compound, symmetry, theory, elastic Debye temperature θ_D [K]
Sr2Au3Ga, #25, PBEsol, 166.4